With ωB97X-D3(BJ), we obtain for the transition state of the gas-phase oxidative addition Ru(dmbd)(CO)2 + PH3 → RuH(dmbd)(PH2)(CO)2 (singlet path, step 2 of 2; dmbd: 2,3-dimethylbutadiene) a distance between the P and H atoms whose bond is broken in the reaction of 2.10 Å, a P-H MBO (bond broken on reaction) of 0.25, a Ru–P distance (bond formed in the reaction) of 2.45 Å, a bond order (Mayer) of the Ru–P bond formed on going from reactants to products of 0.79, a Ru–H distance (bond formed in the reaction) of 1.60 Å and a bond order (Mayer) of the Ru–H bond formed on going from reactants to products of 0.62.
With ωB97X-D3(BJ), we obtain for gaseous PH2(NiPr2) (name: (diisopropylamino)phosphine) a distance between the central P atom and a coordinating H atom of 1.425 Å, a phosphorus–nitrogen distance of 1.683 Å, a θ_H-P-H of 93 degrees and an angle between the P–H and P–N bonds of 103 degrees.
Calculations on the oxidative addition (OA) saddle point of the gas-phase reaction Pt(CH3)2 + PH3 → PtH(CH3)2(PH2) (triplet pathway) with ωB97X-D3(BJ) yield a length of the P-H bond being cleaved of 1.50 Å, a MBO(P–H) for the breaking bond of 0.77, a forming Pt–P bond length of 2.43 Å, a Mayer bond order of the forming Pt-P bond of 0.55, a forming Pt–H bond length of 1.89 Å and a Mayer bond order of the forming Pt-H bond of 0.21.